Computed values

We ran r2SCAN meta-GGA on Sr3CaPd8 (R3m) and found that its reflectance (450 nm) is 45 %, its reflectance (550 nm) is 60 %, its reflectance (633 nm) is 59 % and its reflectance (650 nm) is 58 %.

We ran r2SCAN meta-GGA on Zn4Pt4La3 (Immm) and found that its reflectance (450 nm) is 44 %, its reflectance (550 nm) is 52 %, its reflectance (633 nm) is 56 % and its reflectance (650 nm) is 56 %.